Q: What does r²SCAN give for a-SiO$_2$–ZrO$_2$–Al$_2$O$_3$–BaO (35 mol% SiO$_2$, 27.1 mol% ZrO$_2$, 13 mol% Al$_2$O$_3$, 24.9 mol% BaO) (remark: a learned potential made the glass)?
A: The static dielectric constant is 10.9.